Within r2SCAN, the N_{i} defect in Ti2AlC (No. 194) (energetically preferred site, N with 3 Al and 2 Ti neighbors) is found to have a closest N-Al contact of 1.93 Å, a closest N-Ti contact of 2.09 Å and a separation of the nitrogen atom from the closest ideal N-neighboring aluminum lattice site of 1.76 Å.